DFT results

a-InGaZnO4 at a low density of 5.53 g/cm³, O atom (bonded to 2 In and 1 Zn; 2.02 Å from the defect) at interstitial H (charge +1; as a hydroxyl; nearest metals Zn at 2.4 Å, Zn at 2.4 Å, Zn at 2.4 Å, Ga at 2.4 Å and In at 2.7 Å) by LAK on r2SCAN geometries (remark: such values missed their lab check; a learned potential made the glass) → nuclear quadrupole coupling constant C_Q of ¹⁷O 3.95 MHz